Compound; Symmetry; Theory; Result
Cl6 Ga2 In1 Y1; R3, #146; r²SCAN+rVV10; "distance between the nearest yttrium and chlorine atoms 2.63 Å; distance between the nearest gallium and chlorine atoms 2.80 Å; distance between the nearest indium and chlorine atoms 3.02 Å"
Al9 Fe3 Y1; C2/m, #12; r²SCAN; "distance between the nearest iron and aluminum atoms 2.50 Å; distance between the nearest yttrium and aluminum atoms 3.06 Å"